Calculated properties

DFT (r2SCAN) gives a neutral Hf vacancy in HfAu3NaTe4 (No. 215) (36-atom cell) (remark: doubtful: the moment doesn't fit the electron count, so bands are partly filled on this k-mesh) a M_tot per cell of 2.444 μB and a highest spin magnetic moment among all atomic sites of 0.233 μB.